First-principles data

SnSi (space group P21) was studied in MACE-MPA-0 (machine-learned potential), where its ΔH_mix from the P43212 end members Si and Sn equals 137.5 meV atom⁻¹.